| Crystal | Space group | Theory | θD^el [K] |
|---|---|---|---|
| MoPd3 | I4/mmm | HSE06 hybrid DFT | 389.8 |
| IrSbTe | Pca21 | DFT (PBEsol) | 324.4 |
| Ga3B4Sb7 | R3m | DFT (PBEsol) | 318.0 |
| Al3BN2P2 | P-4m2 | DFT (PBEsol) | 789.3 |
| Sc3RuGaAl2Ge2 | Amm2 | DFT (PBEsol) | 472.2 |
| HfAuSn | F-43m | DFT (PBEsol) | 166.4 |
| In3GaNSb3 | R3m | DFT (PBEsol) | 188.6 |
| Cs3Rb5S4 | Pm | DFT (PBEsol) | 111.4 |
| TaW | P4/nmm | DFT (PBEsol) | 315.1 |
| yttrium niobate | P2/c | SevenNet-0+D3(BJ) (machine-learned potential) | 475.2 |
| RuNiRh | I4mm | DFT (PBEsol) | 511.0 |
| RhPt2 | P-3m1 | r2SCAN meta-GGA | 300.8 |